Computed values

* Ge vacancy near the GeO2/Ge(001) interface, 8.4 Å into the Ge from interface 2, at a site bonded to 4 Ge: HSE06 hybrid DFT (remark: one site in one model; shallow levels aren't counted) stable charge with the Fermi level at the VBM of Ge 0.00 e, stable charge with the Fermi level at the CBM of Ge -3 e